Calculated properties

ZnFeSb2 (space group P-3m1) / r2SCAN / single-crystal elastic constant C11: 107 GPa / single-crystal elastic constant C12: 54.1 GPa / single-crystal elastic constant C13: 36.4 GPa / single-crystal elastic constant C33: 124 GPa / single-crystal elastic constant C44: 34.1 GPa / single-crystal elastic constant C14: -3.3 GPa
UY4As5 (space group I4/m) / r2SCAN / closest U–As contact distance: 2.91 Å / closest Y–As contact distance: 2.91 Å